Simulation summary

## cubic RuTi (space group Pm-3m), vacancy-mediated Sb diffusion, on the Ru sublattice, in a pair with one Ru vacancy
r²SCAN results
remark: this method missed its lab check; a structure wasn't relaxed in its final electronic state; an upper bound
activation energy for diffusion with a frozen-in vacancy concentration: 4.00 eV

## scission of surface-bound RhO(CH2CHCHCH2) into surface-bound RhO and CH2CHCHCH2 on Rh(100)
harmonic transition-state theory on RPBE//rev-vdW-DF2 results
log10 k_fwd (s⁻¹) at 200 °C: 7.5
log10 k_fwd (s⁻¹) at 300 °C: 8.4
log10 k_fwd (s⁻¹) at 400 °C: 9.1
lg(k_rev/s⁻¹) at 300 °C, site-normalised, unit coverages: 7.8

## Si0.5Ge0.5(100)-(2×1) with its dimer atoms each bearing one F, etch step F2(g) → F (on a further Ge) + F (on its neighbour Ge and a further Ge), with the surface's Ge-Ge parted (the first reaction of F2 near the Si-Ge back bond of (*Ge)2SiF2; once the site has reacted with 1 F2), near the site: one Ge atom starts bonded to Si at 2.37, Ge at 2.43, Ge at 2.44, Ge at 2.44 Å, 1.22 nm² cell
HSE06-D3(BJ)//r2SCAN+rVV10 results
remark: r2SCAN+rVV10 missed its lab check on barriers; another bond may react more easily; one random arrangement of the alloy
intrinsic barrier from the adsorbed state: 0.08 eV
transition-state energy vs. reactants at infinite separation: 0.04 eV
reverse activation energy: 4.32 eV
overall energy barrier (largest energy rise from any state to any later state): 0.08 eV

## the transition state for diffusion of B into the stepped Ir(211) surface, 1.4 B atoms/nm², between its most stable site on the surface and that up to 2.15 Å deep
rev-vdW-DF2 results
remark: the saddle leads to a state with a displaced host atom
maximum host-atom displacement: 1.55 angstrom
E_strain(host): 2.06 eV

## clean Si(001)-(2×1) surface, reaction GeH3C4H9(g) → GeH2C4H9* + H* (dissociative adsorption) at neighbouring atoms of two dimers in one row (bare Si and bare Si), computational cell spanning 2.36 nm^2
rev-vdW-DF2//r2SCAN+rVV10 results
remark: not checked against measurements
energy of adsorption of the unreacted species (exothermic taken as negative): -0.78 eV

## β-Si3N4(0001) with NH2 and NH coverages of 6.0 and 6.0 nm⁻², etch step (*N)2SiF2 + HCl(g) + H2O(g) → (*N)SiClF2 + *NH + H2O(g) (HCl breaking the Si-N back bond, with H2O as the proton's relay; once the site has reacted with 1 HF; the site also has a dative bond to *NH2), lateral cell size: 1.50 nm²
r2SCAN+rVV10 results
remark: not checked against measurements; other bonds change too
ΔE on going from isolated reactants to isolated products at the preferred site among those tested: -1.04 eV

## rutile GeO2, substitutional As on the Ge site next to substitutional N on the O site, charge +1, spin 1/2, about Cs symmetry, nucleus: O with 3 Ge at 1.87 to 1.92 Å, 2.68 Å from the atom with the most spin, mean of 2 alike
DD-PBE0 on HSE06 geometries results
isotropic ¹⁷O hyperfine constant A_iso: -1.56 MHz
¹⁷O anisotropic HFCC A_aniso (A∥ = A_iso + 2A_aniso): -2.50 MHz
¹⁷O nuclear quadrupole coupling e²Qq/h: 7.76 MHz
spin-up minus spin-down electron count in the atom's Voronoi cell: 0.011 electrons

## gaseous Si(allyl)F3, name: (allyl)trifluorosilane
binary-encounter-Bethe (BEB) theory on G0W0 levels//ωB97X-D3(BJ) results
remark: not checked against measurements
total electron-impact ionization cross section at 12 eV: 0.228 Å²
total electron-impact ionization cross section at 15 eV: 0.825 Å²
total electron-impact ionization cross section at 20 eV: 2.97 Å²
total electron-impact ionization cross section at 30 eV: 7.19 Å²
total electron-impact ionization cross section at 50 eV: 11.3 Å²
total electron-impact ionization cross section at 70 eV: 12.6 Å²

## beta-Ga2O3 (space group C2/m), substitutional Li on the Ga site next to substitutional S on the O site, charge -1, spin 1/2, on the Ga site with 4 O at a mean 1.84 Å and the O site with 3 Ga at a mean 1.91 Å, about Cs symmetry, nucleus: Li with 3 O at 1.82 to 1.83 Å and 1 S at 2.37 Å, part of the defect, 2.37 Å from the atom with the most spin
r2SCAN on HSE06 geometries results
remark: this charge is never the stable one
⁷Li isotropic hyperfine coupling constant: -3.42 MHz
anisotropic ⁷Li hyperfine constant b (A∥ = a + 2b): 1.48 MHz
⁷Li quadrupolar coupling constant CQ: -0.38 MHz
spin-up minus spin-down electron count in the atom's Voronoi cell: 0.007 electrons

## Ti5Si3(0001), Si/Ti-terminated: CH* → C* + H*
harmonic transition-state theory on r2SCAN+rVV10//rev-vdW-DF2 results
remark: the same calculation in rev-vdW-DF2 missed its lab check on barriers; run without spin, with rev-vdW-DF2's change with spin added; the program warned about an electronic state; an adsorbed atom has sunk below the surface
lg(k_rev/s⁻¹) at 300 °C, site-normalised, unit coverages: -22.3

## amorphous oxide of Ga and Zn in the atomic ratio 1:5, Zn atom (bonded to 4 O at 1.96 to 2.01 Å) (the lower in coupling of 2 such), quenched structure 7, no defects
r²SCAN results
remark: such values missed their lab check; a learned potential made the glass
⁶⁷Zn quadrupole coupling C_Q (eQV_zz/h): -10.9 MHz
EFG tensor asymmetry: 0.75

## Sb-for-Si substitution at a Si dangling bond with three N back-bonds near the interface of Si3N4 on polar Al0.25Ga0.75N surfaces, N-face (000-1) Al0.25Ga0.75N/a-Si3N4 interface 2, 5.1 Å into the Si3N4
HSE06 results
remark: one site in one model; its depth differs with its charge; not checked against measurements
passivation reaction energy (negative if exothermic) exchanging atoms with rhombohedral Sb and Si (Fermi level at mid-gap of Al0.25Ga0.75N): 1.53 eV

## amorphous oxide of In and Ga in the atomic ratio 1:1, H atom (of a hydroxyl; nearest O at 0.990 and 1.66 Å; its O has Ga at 1.98 Å (which has 5 O), In at 2.03 Å (4 O)) at interstitial H (charge +1; as a hydroxyl; nearest metals In at 2.4 Å, Ga at 2.4 Å, Ga at 2.5 Å, In at 2.6 Å and In at 3.8 Å)
LAK on r2SCAN geometries results
remark: such values missed their lab check, which had only other elements; a learned potential made the glass
NQCC C_Q for ²H: 0.208 MHz
EFG tensor asymmetry: 0.09

## sulfur adatom on gold (111)
RPBE results
remark: not checked against measurements
Eb of the adatom relative to the free atom (negative = bound): -3.300 eV

## amorphous In-Zn oxide (In:Zn = 2:1), O atom (bonded to 3 In; 3.63 Å from the defect) at an O vacancy (charge +2; the missing O was bonded to 3 In; nearest metals In at 2.0 Å, In at 2.5 Å, In at 3.4 Å, In at 3.5 Å and In at 3.7 Å)
r²SCAN results
remark: not checked against measurements; a learned potential made the glass; without the cell's charged background, about 0.2 eV higher per unit of positive charge; with the core hole its sign may differ
initial-state O 1s binding energy relative to the average for oxygen in the defect-free film: -0.71 eV
O 1s binding energy shift in the initial-state approximation, relative to the same atom without the defect: -0.15 eV

## amorphous multicomponent oxide with In, Ga and Zn cations in a mole ratio of 2:1:3, O atom (neighbours Ga at 1.84 Å (which has 4 O), Zn at 2.00 Å (4 O), In at 2.14 Å (6 O), In at 2.36 Å (6 O)), quenched, defect-free, sample ID 5, 1 eV broadening applied, energy calibrant: measured ZnO peak
LAK with a full core hole on r2SCAN geometries results
remark: not checked against measurements; a learned potential made the glass
O K-edge XANES peak height (absolute cross section, peak 1 of 3): 1.11 Mb
σ_peak (O K-edge, 2nd of 3 peaks): 0.79 Mb
O K-edge XANES intensity at the top of peak 3 of 3 (as a cross section): 0.62 Mb

## (100) surface of aluminum, initially bare, with 9.4 fluorine atoms added per square nanometer, recoil ejection of F from the surface, PKA: outermost F with 1 F–Al bond to the surface, direction: outward normal, cell: 1.27 nm², temperature: 0 K
RPBE on r2SCAN geometries results
remark: the same calculation in r2SCAN missed its lab check on differences between elements' cohesive energies
neutral F removal energy at frozen geometry: 6.85 eV

## hydroxylated (0001) surface of hexagonal La2O3 with 10.0 OH groups per nm², reaction O-H* + O-AlMeCl* → (O)2AlCl* + CH4 (later ligand exchange; following O-H* + AlMe2Cl → O-AlMeCl* + CH4; the grafted Al is bonded to one O and one OH of the surface), 1.20 nm² simulation cell
ωB97M-V//r2SCAN+rVV10 results
remark: not checked against measurements
reaction energy including product desorption: 0.78 eV
reaction energy to infinitely separated products (best site among those sampled): -0.36 eV
ΔE_rxn (adsorbed products, before desorption): 1.08 eV

## clean Ag(111), ordered monolayer of the carboxylic acid C12H22O2 (R-COOH → RCOO* + ½ H2, R = undec-10-enyl), 5.56 molecules per square nanometre, with 2 in the computational cell
rev-vdW-DF2 results
remark: this kind of calculation missed its lab check; such tilts were far too large
avg. tail tilt vs. surface normal: 28 deg

## interstitial Co in amorphous SnO2, q = +3, EF = Eg/2 above the VBM, average of the lowest-energy sites of all cells
HSE06 on r2SCAN geometries results
remark: not checked against measurements; a learned potential made the glass
solution energy with a gas-phase Co atom as reference: -7.45 eV

## gaseous ZrFCl, name: chlorofluorozirconium
binary-encounter-Bethe (BEB) theory on G0W0 levels//ωB97X-D3(BJ) results
remark: not checked against measurements
total electron-impact ionization cross section at 8 eV: 0.109 Å²
total electron-impact ionization cross section at 10 eV: 0.682 Å²
total electron-impact ionization cross section at 12 eV: 1.20 Å²
total electron-impact ionization cross section at 15 eV: 2.61 Å²
total electron-impact ionization cross section at 20 eV: 4.86 Å²
total electron-impact ionization cross section at 30 eV: 7.54 Å²

## an extra Rh atom in amorphous Ga2O3, charge 0, mean over cells' lowest sites
r2SCAN+rVV10 on r2SCAN geometries results
remark: not checked against measurements; a learned potential made the glass; charge or spin leaves the guest in some cells
incorporation energy with respect to bulk Rh: 1.73 eV
solution energy with a gas-phase Rh atom as reference: -4.06 eV

## m-HfO2, substitutional Sr on the Hf site next to substitutional Ti on the Hf site, charge-state-specific ground-state geometry
HSE06 results
remark: not checked against measurements
relaxation volume ΔV_rel of the -2 charge state, Fermi energy at the valence band edge: 11.3 Å³
defect relaxation volume in charge state -2 at EF = E_CBM: 11.2 Å³
change in formation energy per unit tensile biaxial strain in the (001) plane for charge state -2 with the Fermi level at the valence band maximum: -184 meV/%
strain derivative of the defect formation energy under uniaxial tension along [100], charge state -2, Fermi level at the VBM: -138 meV/%

## unsupported (-201) nanosheet of 4 cation layers taken from the θ polymorph of Al2O3 (C2/m), clean slab, indexed to a 11.8 × 2.9 × 5.6 Å bulk cell
HSE06 on r2SCAN+rVV10 geometries results
remark: this method missed its lab check; the k-mesh can miss a band edge
IP (bulk VBM, average of both sides): 8.68 eV